| Formula | Space group | System | Theory | Remark | Result |
|---|---|---|---|---|---|
| InGaSnO5 | #10 | (001)-plane biaxial strain: -3% | PBE | - | E_strain 18.93 meV atom⁻¹; mean in-plane stress σ∥ (positive = tensile) -7.405 GPa |
| CuAu-ordered GaAlAs2 | P-4m2 | +2% biaxial strain in the (001) plane | PBEsol | - | E_strain 5.982 meV atom⁻¹; mean in-plane stress σ∥ (positive = tensile) 2.061 GPa |
| Ta2VMn | #10 | (001)-plane biaxial strain: -2% | PBE | doubtful | E_strain 10.55 meV atom⁻¹ |
| FeO | Fm-3m | +2% biaxial strain in the (001) plane | PET-OMat-S (machine-learned potential) | - | E_strain -4.572 meV atom⁻¹; mean in-plane stress σ∥ (positive = tensile) -1.950 GPa |
| hexagonal-diamond Ge | #194 | applied [11-20]–[0001] shear of +1.2% | GFN1-xTB (tight binding) | - | E_strain 0.296 meV atom⁻¹; shear stress σs 0.321 GPa |
| ordered PtGe0.5Si0.5 | #31 | (001) biaxial strain, ε∥ = +3%, ε⊥ = 0 | PET-MAD-S 1.6 (machine-learned potential) | - | E_strain 27.09 meV atom⁻¹; mean in-plane stress σ∥ (positive = tensile) 8.480 GPa |
| cubic SrTiO3 | Pm-3m | +1% biaxial strain in the (111) plane | PET-MAD-S 1.6 (machine-learned potential) | - | E_strain 2.667 meV atom⁻¹; mean in-plane stress σ∥ (positive = tensile) 3.544 GPa |
| HfSnGe2O8 | #82 | -1.6% [001] uniaxial strain | PBEsol | - | E_strain 2.104 meV atom⁻¹; uniaxial stress (tension positive) -3.858 GPa |